DFT results

With DFT (r2SCAN), we obtain for polar orthorhombic (Pca21) HfO2 with Ca on 6.25% of the cation sites and W on 6.25% of the cation sites (stress-free, one quasi-random Hf28Ca2W2O64 cell, uniform polarization reversal through the tetragonal structure) (remark: not checked against measurements) a transition-state energy for polarization switching, relative to the initial polar state of 45.1 meV per formula unit, a total energy change on polarization reversal with the dopant configuration frozen of -9.1 meV per formula unit and a half of the polarisation reversal 2P_s along the c-axis of 50.9 μC/cm².

Calculations on polar Pca2₁ HfO2 containing Sc on 12.5% of cation sites together with compensating O-site vacancies on 3.12% of O sites ((111) film at -2% biaxial strain, one quasi-random Hf28Sc4O62 cell, uniform polarization reversal through the tetragonal structure) with DFT-LDA (remark: not checked against measurements; includes an atom's hop to another site; the tetragonal structure is distorted) yield a transition-state energy for polarization switching, relative to the initial polar state of 47.4 meV per formula unit, a total energy change on polarization reversal with the dopant configuration frozen of 18.2 meV per formula unit and a half of the polarisation reversal 2P_s along the c-axis of 54.0 μC/cm².